Simulation summary

[r2SCAN+rVV10] shorted capacitor of monoclinic (P21/c) HfO2 (001) between Ti-ended TiN(111) electrodes, 8 cation planes thick, clamped to the polar phase's lattice, twofold axis a along the polar phase's long axis, rock-salt TiN strained to fit the film, abrupt single-domain model, at the wider of its two interfaces (remark: not checked against measurements; the film reconstructed here): distance from the film's outermost cations to the electrode's first plane = 2.69 Å, buckling of the electrode's first plane = 0.24 Å, Bader charge of the nearer half of the electrode = 6.26 e/nm², mean Bader charge of the film's outermost O = -1.39 e, greatest height of the film's O beyond its outermost cations = 1.68 Å